Formula	Case	Functional	Remark	Solute segregation energy to the energetically preferred site from a substitutional site in bulk TiSi₂ (negative if bound) [eV]
Ta_Ti at the (113) twin boundary in C54 TiSi₂	A = 0.72 nm² per solute, unit cell set with c > b > a	RPBE	not checked against measurements	0.11